When V_O defect in amorphous InGaZnO4 with a low density of 5.53 g/cm³ (168-atom sample no. 3, Fermi level at the conduction band minimum, against ½O2) is calculated with HISS (remark: a learned potential made the glass; not checked against measurements; corrected for the glass's own relaxation), the E_f + Em (lowest formation energy, long-range migration barrier), q = +2 is 4.96 eV.
When interstitial H in amorphous Ga-Zn-O with an Ga/Zn atomic ratio of 1/5 (150-atom sample no. 3, Fermi level at the conduction band minimum, against ½H2) is calculated with r2SCAN meta-GGA (remark: a learned potential made the glass; the activation energy is too high, to judge by measurements), the E_f + Em (lowest formation energy, long-range migration barrier), q = +1 is 0.10 eV.
When interstitial H in amorphous Ga-Zn-O with an Ga/Zn atomic ratio of 1/2 (156-atom sample no. 7, Fermi level at the conduction band minimum, against ½H2) is calculated with HSE06 hybrid DFT (remark: a learned potential made the glass; the activation energy is too high, to judge by measurements), the E_f + Em (lowest formation energy, long-range migration barrier), q = +1 is 0.50 eV.
We ran r2SCAN meta-GGA on O-vacancy defect in a-In-Ga-Zn-O of metal composition In:Ga:Zn = 1:2:1 (atomic) (171-atom sample no. 6, Fermi level at the conduction band minimum, against ½O2) (remark: a learned potential made the glass; not checked against measurements) and found that its E_f + Em (lowest formation energy, long-range migration barrier), q = +2 is 3.35 eV.
We ran HSE06 (relaxed in HSE06) on H interstitial in 5:1:6 (In:Ga:Zn) amorphous In-Ga-Zn oxide (162-atom sample no. 6, Fermi level at the conduction band minimum, against ½H2) (remark: a learned potential made the glass; the activation energy is too high, to judge by measurements) and found that its E_f + Em (lowest formation energy, long-range migration barrier), q = +1 is 0.21 eV.
When O vacancy in amorphous Ga–Zn–O with a cation ratio Ga:Zn of 5:1 (174-atom sample no. 3, Fermi level at the conduction band minimum, against ½O2) is calculated with HSE06 (relaxed in HSE06) (remark: a learned potential made the glass; not checked against measurements; corrected for the glass's own relaxation), the E_f + Em (lowest formation energy, long-range migration barrier), q = +2 is 4.76 eV.
We ran DD-PBE0 on an O vacancy in amorphous In-Ga-Zn oxide (In:Ga:Zn = 2:3:1) (174-atom sample no. 2, Fermi level at the conduction band minimum, against ½O2) (remark: a learned potential made the glass; not checked against measurements; the highest saddle's energy is only estimated; corrected for the glass's own relaxation) and found that its E_f + Em (lowest formation energy, long-range migration barrier), q = +2 is 4.60 eV.
We ran HSE06 hybrid DFT on interstitial H in amorphous In-Ga-O with an In/Ga atomic ratio of 2/1 (180-atom sample no. 6, Fermi level at the conduction band minimum, against ½H2) (remark: a learned potential made the glass; the activation energy is too high, to judge by measurements) and found that its E_f + Em (lowest formation energy, long-range migration barrier), q = +1 is 0.22 eV.
We ran r2SCAN meta-GGA on an O vacancy in amorphous In-Ga-Zn oxide (In:Ga:Zn = 4:2:3) (mean over samples, Fermi level at the conduction band minimum, against ½O2) (remark: a learned potential made the glass; not checked against measurements) and found that its E_f + Em (lowest formation energy, long-range migration barrier), q = +2 is 3.10 eV.
When interstitial H in amorphous Ga2O3 (mean over samples, Fermi level at the conduction band minimum, against ½H2) is calculated with HSE06 (relaxed in HSE06) (remark: a learned potential made the glass; the activation energy is too high, to judge by measurements), the E_f + Em (lowest formation energy, long-range migration barrier), q = +1 is 1.22 eV.
We ran HISS on O-vacancy defect in a-In-Ga-Zn-O of metal composition In:Ga:Zn = 1:1:4 (atomic) (156-atom sample no. 1, Fermi level at the conduction band minimum, against ½O2) (remark: a learned potential made the glass; not checked against measurements) and found that its E_f + Em (lowest formation energy, long-range migration barrier), q = +2 is 5.00 eV.
We ran HSE06 hybrid DFT on H interstitial in 2:1:1 (In:Ga:Zn) amorphous In-Ga-Zn oxide (171-atom sample no. 4, Fermi level at the conduction band minimum, against ½H2) (remark: a learned potential made the glass; the activation energy is too high, to judge by measurements) and found that its E_f + Em (lowest formation energy, long-range migration barrier), q = +1 is -0.05 eV.
When O-vacancy defect in a-In-Ga-Zn-O of metal composition In:Ga:Zn = 1:1:2 (atomic) (162-atom sample no. 2, Fermi level at the conduction band minimum, against ½O2) is calculated with DD-PBE0 (remark: a learned potential made the glass; not checked against measurements), the E_f + Em (lowest formation energy, long-range migration barrier), q = +2 is 4.51 eV.
When an O vacancy in amorphous In-Ga-Zn oxide (In:Ga:Zn = 1:4:1) (174-atom sample no. 1, Fermi level at the conduction band minimum, against ½O2) is calculated with DD-PBE0 (remark: a learned potential made the glass; not checked against measurements; corrected for the glass's own relaxation; a lower path may be missing), the E_f + Em (lowest formation energy, long-range migration barrier), q = +2 is 5.34 eV.
We ran r2SCAN meta-GGA on interstitial H in amorphous In-Ga-O with an In/Ga atomic ratio of 1/1 (180-atom sample no. 3, Fermi level at the conduction band minimum, against ½H2) (remark: a learned potential made the glass; the activation energy is too high, to judge by measurements) and found that its E_f + Em (lowest formation energy, long-range migration barrier), q = +1 is 0.24 eV.
When interstitial H in amorphous In-Zn-O with an In/Zn atomic ratio of 1/1 (162-atom sample no. 2, Fermi level at the conduction band minimum, against ½H2) is calculated with HSE06 (relaxed in HSE06) (remark: a learned potential made the glass; the activation energy is too high, to judge by measurements), the E_f + Em (lowest formation energy, long-range migration barrier), q = +1 is -0.09 eV.
We ran HSE06 (relaxed in HSE06) on H interstitial in 4:1:1 (In:Ga:Zn) amorphous In-Ga-Zn oxide (174-atom sample no. 3, Fermi level at the conduction band minimum, against ½H2) (remark: a learned potential made the glass; the activation energy is too high, to judge by measurements) and found that its E_f + Em (lowest formation energy, long-range migration barrier), q = +1 is 0.09 eV.
We ran HSE06 hybrid DFT on an O vacancy in amorphous In-Ga-Zn oxide (In:Ga:Zn = 1:3:6) (154-atom sample no. 1, Fermi level at the conduction band minimum, against ½O2) (remark: a learned potential made the glass; not checked against measurements) and found that its E_f + Em (lowest formation energy, long-range migration barrier), q = +2 is 4.59 eV.
We ran HSE06 hybrid DFT on interstitial H in amorphous Ga-Zn-O with an Ga/Zn atomic ratio of 1/1 (162-atom sample no. 5, Fermi level at the conduction band minimum, against ½H2) (remark: a learned potential made the glass; the activation energy is too high, to judge by measurements) and found that its E_f + Em (lowest formation energy, long-range migration barrier), q = +1 is 0.89 eV.
We ran r2SCAN meta-GGA on O vacancy in amorphous In–Zn–O with a cation ratio In:Zn of 5:1 (174-atom sample no. 5, Fermi level at the conduction band minimum, against ½O2) (remark: a learned potential made the glass; not checked against measurements; corrected for the glass's own relaxation) and found that its E_f + Em (lowest formation energy, long-range migration barrier), q = +2 is 2.08 eV.
When interstitial H in amorphous In-Ga-O with an In/Ga atomic ratio of 1/5 (180-atom sample no. 1, Fermi level at the conduction band minimum, against ½H2) is calculated with DD-PBE0 (remark: a learned potential made the glass; the activation energy is too high, to judge by measurements), the E_f + Em (lowest formation energy, long-range migration barrier), q = +1 is 1.46 eV.
We ran HISS on interstitial H in amorphous In-Ga-O with an In/Ga atomic ratio of 3/1 (180-atom sample no. 7, Fermi level at the conduction band minimum, against ½H2) (remark: a learned potential made the glass; the activation energy is too high, to judge by measurements; the highest saddle's energy is only estimated) and found that its E_f + Em (lowest formation energy, long-range migration barrier), q = +1 is 0.33 eV.